{"compound": "Mn2B3", "space_group": "Cmcm", "system": "no spin", "method": "HSE06", "density of states within about 0.2 eV of the Fermi level [states/eV per atom]": 0.336}
{"compound": "MnPd", "space_group": "P4/mmm", "system": "+3% biaxial strain in the (001) plane, other dimensions held", "method": "PBEsol+SOC", "remark": "not the ground state; doubtful: the k-mesh, or the interpolation on it, may be too coarse", "density of states within about 0.2 eV of the Fermi level [states/eV per atom]": 0.486}
{"compound": "BaAu4Bi4", "space_group": "I4/m", "system": "with the lattice vectors of CaAu4Bi4", "method": "PBEsol", "density of states within about 0.2 eV of the Fermi level [states/eV per atom]": 0.361, "elastic constant C11 [GPa]": 44.68, "elastic constant C12 [GPa]": 80.89, "elastic constant C13 [GPa]": 66.87, "elastic constant C33 [GPa]": 121.9, "elastic constant C44 [GPa]": 11.01}
{"compound": "PuGa", "space_group": "I4/mmm", "method": "PBEsol+SOC", "density of states within about 0.2 eV of the Fermi level [states/eV per atom]": 2.117, "largest spin moment on one atom [μB]": 4.812, "largest orbital moment on one atom, in size [μB]": 2.015}
{"compound": "In2Sb2Se3Te3", "space_group": "Imm2", "method": "PBEsol", "remark": "doubtful: it relaxed to a cell whose proportions differ from the given one's by over 8%", "density of states within about 0.2 eV of the Fermi level [states/eV per atom]": 0.538}
{"compound": "GeInGaTe4", "system": "two-dimensional structure, with the lattice vectors of GeBiGaTe4", "method": "LDA", "density of states within about 0.2 eV of the Fermi level [states/eV per atom]": 0.310}
{"compound": "rock-salt HgO", "space_group": "Fm-3m", "system": "at 16 GPa", "method": "MS2", "density of states within about 0.2 eV of the Fermi level [states/eV per atom]": 0.349, "mean Fermi velocity [10⁵ m/s]": 3.453}
{"compound": "Zr2Ti2Si3", "space_group": "C2/m", "method": "PBEsol", "density of states within about 0.2 eV of the Fermi level [states/eV per atom]": 0.662}
{"compound": "Zr2CoNi", "space_group": "Amm2", "system": "-1% uniaxial strain along [001]", "method": "vdW-DF3-opt1", "density of states within about 0.2 eV of the Fermi level [states/eV per atom]": 0.852, "mean Fermi velocity [10⁵ m/s]": 3.045}
{"compound": "Hf5Mo4", "space_group": "P-3m1", "method": "HISS", "density of states within about 0.2 eV of the Fermi level [states/eV per atom]": 0.690}
{"compound": "TaPd", "space_group": "P4/nmm", "method": "r2SCAN", "density of states within about 0.2 eV of the Fermi level [states/eV per atom]": 0.513, "mean Fermi velocity [10⁵ m/s]": 5.016}
{"compound": "YAuCu4", "space_group": "F-43m", "method": "HSE06", "density of states within about 0.2 eV of the Fermi level [states/eV per atom]": 0.455}
{"compound": "WMo3N4", "space_group": "C2/m", "system": "-2% uniaxial strain along [001]", "method": "PBEsol", "density of states within about 0.2 eV of the Fermi level [states/eV per atom]": 0.446, "energy relative to the unstrained cell [meV/atom]": 6.803, "uniaxial stress, positive in tension [GPa]": -10.79}
{"compound": "SrNiPdSi", "space_group": "R3m", "method": "r²SCAN-L", "density of states within about 0.2 eV of the Fermi level [states/eV per atom]": 0.556, "mean Fermi velocity [10⁵ m/s]": 5.771}
{"compound": "Co3Pd2Pt3", "space_group": "P3m1", "method": "r²SCAN+rVV10", "density of states within about 0.2 eV of the Fermi level [states/eV per atom]": 0.892, "spin polarisation near the Fermi level [%]": -61.27, "largest spin moment on one atom [μB]": 2.204, "orbital moment of the most magnetic element [μB]": 0.092}
{"compound": "PtCu3", "space_group": "Pm-3m", "system": "-3% uniaxial strain along [110]", "method": "HSE06", "density of states within about 0.2 eV of the Fermi level [states/eV per atom]": 0.242, "energy relative to the unstrained cell [meV/atom]": 6.858, "uniaxial stress, positive in tension [GPa]": -6.133}